According to transition-state theory on r²SCAN+rVV10, a single Al adatom on Al(111) with Zr in a quarter of its top layer (remark: not checked against measurements; the added element's arrangement is assumed) has a rate per path of hopping in the easiest direction (25 °C) of 1.1e+09 s⁻¹, a rate per path of hopping in the easiest direction (100 °C) of 5.8e+09 s⁻¹, a rate per path of hopping in the easiest direction (250 °C) of 4e+10 s⁻¹ and a rate per path of hopping in the easiest direction (400 °C) of 1.2e+11 s⁻¹.

At the r²SCAN+rVV10 level, the band of the antisymmetric Mo-F stretch of F bonded to Mo (mixed with the Mo-O stretch of OH bonded to Mo; the higher in wavenumber of 2 such; one mode per cell) at the reacting site after the step O-MoF5* + H2O → O-MoF4(OH)* + HF (earlier: MoF6 binds at O-H and loses F as HF) on OH-terminated α-Al$_2$O$_3$(0001) with 15.3 bridging OH nm⁻² (1.4 nm² cell) (remark: the product may have lower forms; less sure, as it couples to atoms that were held) shows a share of the named motion in the band of 53 %.

At the r²SCAN+rVV10 level, the band of the Mo-O stretch of O bonded to Mo (mixed with the Si-O stretch of O bonded to Mo and Si; the higher in wavenumber of 2 such; one mode per cell) at the reacting site after the step O-MoOCl3* + H → O-MoOCl2* + HCl (earlier: MoOCl4 binds at O-H and loses Cl as HCl) on α-cristobalite SiO$_2$(101) surface with 4.9 single silanol groups per nm² (1.6 nm² cell) (remark: the product may have lower forms) shows a mean length of the stretching bonds of 1.658 Å, a Cartesian force constant between the bond's two atoms (along the bond) of 53.3 eV/Å² and a share of the named motion in the band of 55 %.

According to r2SCAN meta-GGA, an O atom (bonded to 3 In; 3.19 Å from the defect) at an O vacancy holding one H (charge +1; as H on metal; the missing O was bonded to 3 In and 1 Ga; nearest metals In at 2.0 Å, In at 2.1 Å, Ga at 2.4 Å, In at 2.6 Å and In at 3.8 Å) in amorphous In-Ga-O with In:Ga = 1:1 (remark: not checked against measurements; a learned potential made the glass; without the cell's charged background, about 0.2 eV higher per unit of positive charge; with the core hole its sign may differ) has an initial-state O 1s binding-energy shift (relative to its element's mean in the defect-free film) of 0.11 eV and an initial-state O 1s binding-energy shift (relative to the same atom without the defect) of -0.08 eV.

According to r²SCAN ΔSCF on r²SCAN+rVV10 geometries, a Ti atom (in C4H13N2OTi; bonded to O and 2 N, and to 2 O of the surface) of the adsorbed product of the step O-Ti(NMe2)3* + H2O → O-Ti(NMe2)2(OH)* + HNMe2 (earlier: Ti(NMe2)4 binds at O-H and loses NMe2 as HNMe2) on La$_2$O$_3$(0001) (hexagonal, hydroxylated, 10.0 OH/nm²) (coverage 0.83 per nm²) (remark: not checked against measurements; one of several forms of this termination; the surface is metastable, as it has a lower form; the product may have lower forms; a little less sure, as it converged slowly; less sure for a transition metal in a compound) has a core-level Ti 2p3/2 binding-energy shift (relative to Ti bonded to 4 N in gaseous Ti(NMe2)4) of -0.67 eV and a final-state (screening) part of the Ti 2p3/2 shift (relative to Ti bonded to 4 N in gaseous Ti(NMe2)4) of -0.63 eV.

At the rev-vdW-DF2 level, RuCl4 on RuAl(100) with Al termination and an H precoverage of 16.7 per nm² (1.07 nm² of surface per periodic cell) (remark: the layer rearranges into a higher form than its reference, and a lower one may exist; it may split as it lands) shows a shortest bond from adsorbate Ru to surface Al of 2.33 Å, a shortest bond from adsorbate Cl to surface Al of 2.29 Å and a Ru-Cl bond length within the adsorbate of 2.42 Å.

According to r²SCAN ΔSCF, an O atom (neighbours Ga at 1.90 Å (which has 5 O), In at 2.01 Å (4 O), In at 2.03 Å (5 O); 2.67 Å from the defect) at an O vacancy (charge 0; the missing O was bonded to 4 In; nearest metals In at 1.9 Å, In at 2.3 Å, In at 2.6 Å, In at 2.6 Å and In at 2.8 Å) in amorphous multicomponent oxide with In, Ga and Zn cations in a mole ratio of 3:1:1 (remark: not checked against measurements; a learned potential made the glass; it may ionize in a larger cell) has a core-level O 1s binding-energy shift (relative to its element's mean in the defect-free film) of -0.09 eV.

According to harmonic transition-state theory on RPBE//rev-vdW-DF2, the CH$_3$OH* → CH$_3$O* + H* step on ruthenium(0001) carrying 3.1 preadsorbed N,N'-dimethylacetamidinate (Me-amd) ligands per nm² (1.59 nm² cell, Me-amd: N,N'-dimethylacetamidinate) (remark: the reactant is unbound in this method, so this means little) has a log10 of the forward rate constant in s⁻¹ (200 °C) of -5.7, a log10 of the forward rate constant in s⁻¹ (300 °C) of -2.8 and a log10 of the forward rate constant in s⁻¹ (400 °C) of -0.8.

According to HSE06-D3(BJ) on r²SCAN+rVV10 geometries, a bilayer of GaSe-type Ga2SSe (S-Ga-Ga-Se from the bottom) on PtSe2 sliding from AbC AccA to AbC BaaB stacking (sites lettered from the bottom, anions in capitals, strained to a common lattice) (remark: not checked against measurements) has a change in the electrostatic potential step (vacuum above minus below) of -66.9 mV and a switchable 2D polarization (half the magnitude of the change in the vertical dipole per area) of 0.296 pC/m.

At the HSE06 hybrid DFT level, a threefold-coordinated N with a dangling bond (bonded to three Ga) near the HfO$_2$/GaN(0001) interface (1.2 Å into the GaN from interface 2, the N face, (000-1), of GaN against HfO2, total charge 0, reaction: N• + H2 → N-H + H) (remark: one path at one site in one model; not checked against measurements) shows a reaction energy from separated reactants to separated products of -0.13 eV.

At the PBE0-D3(BJ)/SMD//B3LYP-D4 level, the H$_3$PO$_4$-promoted aqueous-phase hydrolysis of the Si-Ge linkage in the SiH(GeH$_3$)$_2$-GeH$_3$ cluster representing SiGe (3 further explicit waters, etchant at 1 mol/L, direct path with no adduct) (remark: this method missed its lab check) shows a Gibbs energy of the reactant complex relative to the separated reactants (25 °C) of 30.0 kJ/mol, a Gibbs energy of the first transition state relative to the separated reactants (Si-O forms, Si-Ge breaks and 2 H transfers, 25 °C) of 133.8 kJ/mol, a Gibbs energy of the intermediate relative to the separated reactants (with the bond broken and a new group on the center, 25 °C) of 119.6 kJ/mol, a Gibbs energy of the second transition state relative to the separated reactants (3 H transfers, 25 °C) of 118.2 kJ/mol and a Gibbs energy of the product complex relative to the separated reactants (25 °C) of 6.6 kJ/mol.

At the HSE06 hybrid DFT level, the (H$_{\mathrm{i}}$–Mg$_{\mathrm{Ga}}$) defect complex in zinc-blende GaAs (F$\bar{4}$3m) (in its lowest form at each charge) (remark: the pair may not be bound) shows a lowest principal value of the elastic dipole (positive if it expands the crystal) (charge -2, Fermi level at the valence band top) of 2.1 eV, a middle principal value of the elastic dipole (positive if it expands the crystal) (charge -2, Fermi level at the valence band top) of 5.9 eV and a highest principal value of the elastic dipole (positive if it expands the crystal) (charge -2, Fermi level at the valence band top) of 6.1 eV.